First-principles data

DFT-LDA predicts that β-beryllium monoxide (uniaxial strain ε = +1.5% along [100]) has an energy relative to the unstrained cell of 1.267 meV/atom and a uniaxial stress, positive in tension of 4.180 GPa.
r2SCAN+rVV10 gives CdHg4Se3Te2 (Imm2) (biaxially strained by +1.6% in the (001) plane) an energy relative to the unstrained cell of 1.540 meV/atom and a mean in-plane stress, positive in tension of 0.507 GPa.
GFN1-xTB (tight binding) predicts that skippenite (Bi2Se2Te) (biaxially strained by +0.75% in the (0001) plane) has an energy relative to the unstrained cell of 0.603 meV/atom and a mean in-plane stress, positive in tension of 0.468 GPa.
PET-OMat-S (machine-learned potential) gives Cd2SiS4 (I-42m) (+3% uniaxial strain along [100]) an energy relative to the unstrained cell of 2.009 meV/atom and a uniaxial stress, positive in tension of 0.874 GPa.
PET-OMat-S (machine-learned potential) predicts that B2 CoTi (biaxially strained by +2% in the (110) plane) has an energy relative to the unstrained cell of 7.797 meV/atom and a mean in-plane stress, positive in tension of 4.591 GPa.
r2SCAN+D3(BJ)-ATM gives BeHg3S4 (I-42m) (biaxially strained by +0.5% in the (001) plane) an energy relative to the unstrained cell of 0.221 meV/atom and a mean in-plane stress, positive in tension of 0.318 GPa.
DFT (r2SCAN) gives zinc telluride (P6_422) (biaxially strained by +1.2% in the (11-20) plane) an energy relative to the unstrained cell of 2.427 meV/atom and a mean in-plane stress, positive in tension of 1.239 GPa.
r2SCAN+rVV10 predicts that AlInN4Sc2 (Pm) (biaxially strained by +1.5% in the (010) plane) has an energy relative to the unstrained cell of 3.855 meV/atom and a mean in-plane stress, positive in tension of 3.302 GPa.
DFT-LDA predicts that wurtzite CdO (P63mc) (+4.5% biaxial strain in the (10-10) plane) has an energy relative to the unstrained cell of 14.35 meV/atom and a mean in-plane stress, positive in tension of 3.601 GPa.
DFT-LDA gives Cu3Au-type Ni3Pt (biaxially strained by -2% in the (110) plane) (remark: doubtful) an energy relative to the unstrained cell of 12.79 meV/atom and a mean in-plane stress, positive in tension of -9.172 GPa.
DFT (r2SCAN) predicts that In2O3 (C2/m) (-1.5% uniaxial strain along [100]) has an energy relative to the unstrained cell of 0.958 meV/atom and a uniaxial stress, positive in tension of -1.657 GPa.
DFT-LDA gives MgBeGe2P4 (I-4) (-3.6% biaxial strain in the (001) plane) an energy relative to the unstrained cell of 20.60 meV/atom and a mean in-plane stress, positive in tension of -4.985 GPa.
MACE-MPA-0 (machine-learned potential) gives CdMgSSe2Zn (Cc) (uniaxial strain ε = +1.5% along [010]) an energy relative to the unstrained cell of 0.883 meV/atom and a uniaxial stress, positive in tension of 0.733 GPa.
PET-OMAD-S (machine-learned potential) gives tungsten hemiboride (I4/mcm) (biaxially strained by -1.5% in the (110) plane) an energy relative to the unstrained cell of 10.34 meV/atom and a mean in-plane stress, positive in tension of -9.231 GPa.
vdW-DF3-opt2 predicts that HgSTeZn (I2_12_12_1) (uniaxial strain ε = +1.5% along [001]) has an energy relative to the unstrained cell of 0.522 meV/atom and a uniaxial stress, positive in tension of 0.467 GPa.
DFT (r2SCAN) predicts that Cl2Cs2F4Pt (I4/mmm) (uniaxial strain ε = +2% along [001]) has an energy relative to the unstrained cell of 0.473 meV/atom and a uniaxial stress, positive in tension of 0.318 GPa.
DFT (PBEsol) gives YRu2GeSi (I4mm) (+1% biaxial strain in the (001) plane) an energy relative to the unstrained cell of 2.617 meV/atom and a mean in-plane stress, positive in tension of 2.625 GPa.
DFT (PBEsol) gives AlAsInSb (Pmm2) (uniaxial strain ε = -1.2% along [010]) an energy relative to the unstrained cell of 0.973 meV/atom and a uniaxial stress, positive in tension of -0.921 GPa.
DFT (PBEsol) gives strontium aluminum niobate (I4/m) (uniaxial strain ε = -1.2% along [110]) an energy relative to the unstrained cell of 1.347 meV/atom and a uniaxial stress, positive in tension of -3.098 GPa.
SOGGA predicts that InAl2NAs2 (Imm2) (-2.25% biaxial strain in the (100) plane) has an energy relative to the unstrained cell of 10.89 meV/atom and a mean in-plane stress, positive in tension of -3.960 GPa.
SevenNet-l3i5 (machine-learned potential) gives As6Hf4PbSn (I-42m) (biaxially strained by -0.8% in the (100) plane) an energy relative to the unstrained cell of 1.792 meV/atom and a mean in-plane stress, positive in tension of -1.805 GPa.
DFT (r2SCAN) predicts that F6PbPd (R-3) ((0001) biaxial strain, ε∥ = +2%, ε⊥ = 0) has an energy relative to the unstrained cell of 1.150 meV/atom and a mean in-plane stress, positive in tension of 0.536 GPa.
PBEsol+D3 predicts that Bi2Mg2Sr (I4/mmm) (biaxially strained by +2% in the (001) plane) has an energy relative to the unstrained cell of 4.862 meV/atom and a mean in-plane stress, positive in tension of 1.316 GPa.
r2SCAN+D4+SOC predicts that α-As2Te3 (C2/m) (+1% biaxial strain in the (001) plane) has an energy relative to the unstrained cell of 1.030 meV/atom and a mean in-plane stress, positive in tension of 0.547 GPa.